With r²SCAN+rVV10, we obtain for W(CO)6 adsorbed on α-cristobalite SiO2(101) with 4.9 Si-CH3 per nm² (coverage 0.61 per nm², intact) a net charge of the adsorbed species by Bader partitioning of -0.02 e and a vacuum-level change caused by the adsorbate of 0.09 eV.
With rev-vdW-DF2, we obtain for Pt(cyclo[CH2CH2CHCHCH2CHCHCH]) adsorbed on Pt(111) a net charge of the adsorbed species by Bader analysis of 0.36 e, a work function change upon adsorption at one adsorbate per 1.29 nm² of -1.38 eV and a highest-frequency harmonic mode of the adsorbate of 3036 1/cm.
With rev-vdW-DF2, we obtain for H2O2 adsorbed on Ir(111) precovered with 9.7 O per nm² (1.03 nm² cell) (remark: the layer rearranges into a higher form than its reference, and a lower one may exist; the search may have missed a lower arrangement of the layer) a net charge of the adsorbed species by Bader analysis of 0.10 e, a work-function difference between the surface with and without the adsorbate of -0.18 eV and a highest-frequency harmonic mode of the adsorbate of 3461 1/cm.
Calculations on the Rh(acac)3 adsorbate on the (211) face of Rh bearing an adlayer of 5.6 aluminum atoms per square nanometer (1.78 nm² cell, acac: acetylacetonate) with rev-vdW-DF2 yield a net charge of the adsorbed species by Bader analysis of -1.28 e, a work-function difference between the surface with and without the adsorbate of -1.17 eV and a highest-frequency harmonic mode of the adsorbate of 3110 1/cm.